First-principles data

r2SCAN+rVV10 run on monoclinic As3BiLa6Te2 (C2/m, no. 12) (remark: metallic, and in good metals electrons carry most of the heat) finished: bulk over shear modulus = 1.76, longitudinal sound speed = 4.16 km/s, transverse sound speed = 2.36 km/s, mean sound speed = 2.63 km/s, Debye temperature = 247 K, minimum lattice thermal conductivity = 0.49 W/(m K)
r2SCAN+U run on triclinic NiO8P2Te (P-1, no. 2) finished: bulk over shear modulus = 0.95, longitudinal sound speed = 3.65 km/s, transverse sound speed = 2.42 km/s, mean sound speed = 2.64 km/s, Debye temperature = 332 K, minimum lattice thermal conductivity = 0.84 W/(m K)
r2SCAN+U run on triclinic CaCr2O8P2 (P-1, no. 2) finished: bulk over shear modulus = 2.05, longitudinal sound speed = 6.24 km/s, transverse sound speed = 3.39 km/s, mean sound speed = 3.78 km/s, Debye temperature = 488 K, minimum lattice thermal conductivity = 1.4 W/(m K)
DFT (r2SCAN) run on orthorhombic CaPdSn2 (Cmcm, no. 63) (remark: metallic, and in good metals electrons carry most of the heat) finished: bulk over shear modulus = 2.43, longitudinal sound speed = 3.83 km/s, transverse sound speed = 1.97 km/s, mean sound speed = 2.21 km/s, Debye temperature = 230 K, minimum lattice thermal conductivity = 0.53 W/(m K)